Computed values

Q: What does LAK on r2SCAN geometries give for an O atom (bonded to 1 In, 1 Ga and 2 Zn; 3.28 Å from the defect) at an O vacancy (charge 0; the missing O was bonded to 1 In, 1 Ga and 1 Zn; nearest metals Ga at 1.8 Å, In at 2.1 Å, Zn at 2.4 Å, Ga at 2.8 Å and Ga at 3.2 Å) in a-InGaZnO$_{4}$ (remark: such values missed their lab check; a learned potential made the glass; it may ionize in a larger cell)?
A: The nuclear quadrupole coupling constant C_Q of ¹⁷O is 1.70 MHz.

Task: estimate the LAK on r2SCAN geometries result for an O atom (neighbours Ga at 1.89 Å (which has 4 O), Ga at 1.94 Å (4 O), In at 2.39 Å (6 O); 3.24 Å from the defect) at an O vacancy (charge 0; the missing O was bonded to 1 In and 2 Ga; nearest metals In at 1.7 Å, Ga at 1.8 Å, Ga at 2.5 Å, Ga at 3.3 Å and In at 3.4 Å) in amorphous indium gallium oxide with an atomic In:Ga ratio of 2:1 (remark: such values missed their lab check; a learned potential made the glass; includes a lasting rearrangement of the glass).
Answer: nuclear quadrupole coupling constant C_Q of ¹⁷O -4.11 MHz and quadrupolar asymmetry parameter η$_{Q}$ 0.86

Q: What does LAK on r2SCAN geometries give for an O atom (bonded to 3 In; 2.89 Å from the defect) at interstitial H (charge -1; as a hydroxyl; nearest metals Zn at 2.0 Å, In at 2.4 Å, In at 2.7 Å, In at 2.7 Å and In at 3.0 Å) in amorphous In-Zn oxide (In:Zn = 1:1) (remark: such values missed their lab check; a learned potential made the glass; metals trap two of the electrons, and in HSE06 such forms are almost never as stable as charge +1)?
A: The nuclear quadrupole coupling constant C_Q of ¹⁷O is 4.85 MHz.

Task: estimate the HSE06 on r2SCAN geometries result for an O atom (bonded to 2 In and 1 Ga at 1.90 to 2.18 Å) in amorphous In-Ga-Zn oxide (In:Ga:Zn = 1:2:1) (defect-free, quenched sample 2) (remark: such values missed their lab check; a learned potential made the glass).
Answer: nuclear quadrupole coupling constant C_Q of ¹⁷O 3.96 MHz